Task: estimate the the study of adsorption in HSE06 (starting from r²SCAN's structures) result for the (010) fergusonite NbO4Y surface (space group C2/c, No. 15).
Answer: adsorption energy of OH by HSE06 2.26 eV

Q: What does r2SCAN meta-GGA give for Zn7Ta8WO28 (space group P1)?
A: The density is 7.68 g/cm³, the energy above competing phases is 87 meV/atom and the cohesive energy is 6.17 eV/atom.

Task: estimate the r2SCAN meta-GGA result for Ba2GeS4 (space group Pnma, No. 62).
Answer: electronic permittivity by r2SCAN 4.82

Q: What does HSE06 with spin-orbit coupling give for NaO3Pa (space group Pm-3m, No. 221)?
A: The linear coefficient of the conduction edge's spin splitting in HSE06 is 0.00 eV Å, the share of Rashba's pattern in the conduction edge's spins in HSE06 is 0.00 %, the valley splitting of the valence edge in HSE06 is 0.000 meV and the excess of the least direct gap over the band gap with spin-orbit coupling in HSE06 is 0.00 eV.